[TASK] InFeNAs (R3m): computed band gap = 0.00 eV
[DFT-HSE06] IrCu (P4/nmm): computed band gap = 0.00 eV
[optB88-vdW] LaAgCdP2 (P3m1): computed band gap = 0.72 eV
[CAM-B3LYP] ordered Sn₀.₅Ge₀.₅S (Pm): computed band gap = 2.75 eV
[HSE12] BaCu₂O₃ (Cmmm): computed band gap = 0.00 eV
[HSE12] PbHgS₂ (P3m1): computed band gap = 1.54 eV
[DFT-HSE06] Nb₂CuCS₂ (P3m1): computed band gap = 0.00 eV
[DFT (LDA)] Hf₃TiCN₃ (P4/mmm): computed band gap = 0.00 eV